crystal  symmetry  case  method  result
N$_{2}$Zr$_{3}$  R$\bar{3}$c  point defect Pb$_{\mathrm{Zr}}$, 16.7% Pb-doped  WC  density of states within about 0.4 eV of the Fermi level 0.397 states/eV per atom
Cd$_{2}$SeTe(110)  Pmn2$_{1}$  8.0 Å thick film  DFT-LDA  electron affinity 4.7 eV
Cs3As  P63cm  -  HSE06 hybrid DFT  calculated widest gap near the Fermi level 0.509 eV; calculated gap between filled and empty levels 0.509 eV
ZrFeGa5  P4/mmm  neutral Fe vacancy, 28-atom cell, from the pure elements  PET-OMat-S (machine-learned potential)  formation energy 0.8 eV